Ca3TiOS4 in P-1
functional: r²SCAN
calculated energy gap: 1.6 eV

NbFeB<sub>2</sub> in Pnma, no. 62, j: 0.4, double counting: fixed, bands: pbesol, kelvin: 600
functional: PBEsol+DMFT at 600 K with J = 0.4 eV and a fixed double counting
spectral weight on magnetic ions normalised to the total at the poorer edge of the DMFT energy gap, assigned 0 if there is no gap or a broad band sets it: 0.00 %

MgZn3Se4 in Pmn21
functional: r²SCAN
net magnetic moment μ: 0.0 Bohr magnetons per atom

Zr<sub>2</sub>TaSe in P4/nmm, no. 129
functional: r²SCAN
calculated energy gap: 0.0 eV